Task: estimate the PET-OMat-S (machine-learned potential) result for RbAgBr2 [P-3m1].
Answer: heat of formation -1.09 eV per atom

Q: What does DFT-PBE give for InBPSb [R3m]?
A: The heat of formation is 0.12 eV per atom.

Task: estimate the PW91 result for YSc2Al3N6 [Cm] (remark: doubtful: it includes the strain energy of another functional's geometry).
Answer: heat of formation -1.36 eV per atom

Task: estimate the MACE-MPA-0 (machine-learned potential) result for TaPtSe₂Te₂ [P2/m] (remark: doubtful: it includes the strain energy of another functional's geometry).
Answer: heat of formation -0.39 eV per atom

Q: What does DFT-PBEsol give for W₂MoO₉ [Cmmm]?
A: The heat of formation is -2.08 eV per atom.

Q: What does DFT-r2SCAN give for Sn₂GeSe₃ [P3̄m1] (remark: doubtful: it includes the strain energy of another functional's geometry)?
A: The heat of formation is -0.30 eV per atom.

Task: estimate the PET-OMat-S (machine-learned potential) result for Mn₃Co₃Si₂ [P4̄m2].
Answer: heat of formation -0.30 eV per atom

Task: estimate the DFT (LDA) result for AuAg₃ [Cmmm].
Answer: heat of formation -0.04 eV per atom

Task: estimate the PBE+D3(BJ) result for ReWS4 [P-6m2].
Answer: heat of formation -0.67 eV per atom

Task: estimate the DFT-r2SCAN result for Sn₃Si₇ [R3m].
Answer: heat of formation 0.16 eV per atom

Task: estimate the AM05 result for Ti₃Mn [Pm3̄m].
Answer: heat of formation 0.10 eV per atom

Q: What does DFT-PBE give for Ba₂TiRuO₆ [P4/mmm] (remark: doubtful: it includes the strain energy of another functional's geometry)?
A: The heat of formation is -2.40 eV per atom.

Task: estimate the DFT (LDA) result for Cu₂PN₂Br [P6̄m2].
Answer: heat of formation 0.47 eV per atom

Task: estimate the DFT (LDA) result for SiSeI₂ [C2/m] (remark: doubtful: it includes the strain energy of another functional's geometry).
Answer: heat of formation -0.21 eV per atom

Q: What does vdW-DF-C09 give for Cu₂InGaO₄ [P3̄m1]?
A: The heat of formation is -1.30 eV per atom.

Task: estimate the PET-OMAD-S (machine-learned potential) result for SnGeSi₄N₈ [Pm].
Answer: heat of formation -0.76 eV per atom

Q: What does optB88-vdW give for CoNi₃Si₄ [Pm] (remark: doubtful: it includes the strain energy of another functional's geometry)?
A: The heat of formation is -0.44 eV per atom.

Q: What does r2SCAN+rVV10 give for Cd₂BeSeTe₂ [P3m1] (remark: doubtful: it includes the strain energy of another functional's geometry)?
A: The heat of formation is -0.52 eV per atom.

Task: estimate the DFT-r2SCAN result for Ga2CGe [P63/mmc] (remark: doubtful: it includes the strain energy of another functional's geometry).
Answer: heat of formation 0.53 eV per atom

Q: What does DFT-PBEsol give for Mg₂GeSiO₆ [R3]?
A: The heat of formation is -2.54 eV per atom.

Q: What does DFT-PBE give for Sc₂BaSnO₆ [R3]?
A: The heat of formation is -2.79 eV per atom.

Task: estimate the DFT-PBEsol result for Al₃PAsSb [Cm] (remark: doubtful: it includes the strain energy of another functional's geometry).
Answer: heat of formation -0.32 eV per atom

Task: estimate the PET-OMAD-S (machine-learned potential) result for SnGeS₂ [P4/mmm].
Answer: heat of formation -0.34 eV per atom

Experiment gives SiS2 (Ibam) a formation enthalpy of -250.6 kJ/mol (298 K).
Task: estimate the DFT-PBEsol result for SiS₂ [P4₂/mnm].
Answer: heat of formation -0.41 eV per atom

Q: What does SevenNet-l3i5+D3(BJ) (machine-learned potential) give for KBiO₂ [P4mm] (remark: doubtful: it relaxed to a cell whose proportions differ from the given one's by over 8%)?
A: The heat of formation is -1.25 eV per atom.

Task: estimate the DFT-PBEsol result for Ni₅Hg₄Ga [P4/m] (remark: doubtful: it includes the strain energy of another functional's geometry).
Answer: heat of formation 0.02 eV per atom

Q: What does rSCAN give for Ti₃Ta₂ [P3m1] (remark: doubtful: it includes the strain energy of another functional's geometry)?
A: The heat of formation is 0.13 eV per atom.

Task: estimate the DFT (LDA) result for Y₄Al₄Ge₃Si [Amm2].
Answer: heat of formation -0.73 eV per atom

In experiments on K2SnCl6 (Fm-3m), the formation enthalpy is -1518 kJ/mol, or -1.748 eV/atom (single crystal, 298 K).
Q: What does RPBE give for K₂SnCl₆ [P2₁/c] (remark: doubtful: it includes the strain energy of another functional's geometry)?
A: The heat of formation is -1.42 eV per atom.

Q: What does DFT-PBEsol give for LiCaPb₂ [F4̄3m]?
A: The heat of formation is -0.29 eV per atom.

Q: What does PET-OMat-S (machine-learned potential) give for YPtMg [P6̄2m]?
A: The heat of formation is -0.96 eV per atom.

Task: estimate the DFT-PBE result for BaTiN₂ [P6̄m2].
Answer: heat of formation 0.13 eV per atom